At the optB88-vdW//r²SCAN+rVV10 level, bis(2,4-dimethylpentadienyl)ruthenium adsorbed on a full inhibitor layer of (dimethylamino)trimethylsilane (bound by SiMe3(NMe2) → SiC5H14N* + ½ H2; 1.9 per nm²) on clean Ru(0001) surface (1.57 nm² surface unit cell) (remark: not checked against measurements) shows an adsorption energy for molecular (undissociated) adsorption, negative if favorable of -0.63 eV.
At the r²SCAN+rVV10 level, Mo(CO)6 adsorbed on a-Si3N4 (F: 4.3 nm⁻², NH: 4.3 nm⁻²) (1.16 nm² surface unit cell) (remark: not checked against measurements; one patch of a glass that a learned potential made; the slab has a lower form) shows an adsorption energy for molecular (undissociated) adsorption, negative if favorable of -0.60 eV.
At the r²SCAN+rVV10 level, H2O adsorbed on a full inhibitor layer of hexafluoroacetylacetone (enol) (bound by Hhfac → C5HO2F6* + ½ H2; 2.0 per nm²) on clean W(110) surface (1.48 nm² surface unit cell) (remark: this method missed its lab check on layers' densities and losses) shows an adsorption energy for molecular (undissociated) adsorption, negative if favorable of -1.13 eV.
At the ωB97M-V//r²SCAN+rVV10 level, dicarbonyl(methylcyclopentadienyl)(nitrosyl)molybdenum adsorbed on amorphous SiO2 with 4.1 OH per nm² (1.45 nm² cell) (remark: not checked against measurements; one patch of a glass that a learned potential made; the slab has a lower form) shows an adsorption energy for molecular (undissociated) adsorption, negative if favorable of -1.34 eV.
According to r²SCAN+rVV10, MoCl5 adsorbed on a full inhibitor layer of butanoic acid (bound by nPrCOOH + OH* → C4H7O2* + H2O; 4.5 per nm²), less one molecule per cell, on amorphous Al2O3 with 7.2 OH per 100 Å² of surface (1.11 nm² surface unit cell) (remark: not checked against measurements; one patch of a glass that a learned potential made; the reference layer relaxed to a lower form; the slab has a lower form) has an adsorption energy for molecular (undissociated) adsorption, negative if favorable of -1.45 eV.
At the r²SCAN+rVV10 level, butylphosphonic acid adsorbed on clean (100)-oriented TiN surface (1.16 nm² surface unit cell) (remark: not checked against measurements; the adsorbed molecule has all but reacted) shows an adsorption energy for molecular (undissociated) adsorption, negative if favorable of -1.80 eV.
At the rev-vdW-DF2//r²SCAN+rVV10 level, MoO2Cl2 adsorbed on a full inhibitor layer of butanethiol (bound by BuSH + OH* → C4H9S* + H2O; 3.3 per nm²), less one molecule per cell, on amorphous HfO2 with 6.7 OH per 100 Å² of surface (1.19 nm² surface unit cell) (remark: not checked against measurements; one patch of a glass that a learned potential made) shows an adsorption energy for molecular (undissociated) adsorption, negative if favorable of -0.99 eV.
At the rev-vdW-DF2//r²SCAN+rVV10 level, HfCl4 adsorbed on a full inhibitor layer of hexafluoroacetylacetone (enol) (bound by Hhfac → C5HO2F6* + ½ H2; 2.7 per nm²), less one molecule per cell, on clean Cu(111) surface (1.48 nm² surface unit cell) (remark: not checked against measurements) shows an adsorption energy for molecular (undissociated) adsorption, negative if favorable of -0.66 eV.